Simulation summary

K2SnGeCl6 (No. 123) was studied in DFT-PBEsol, where its average volume per atom equals 30 Å^3/atom.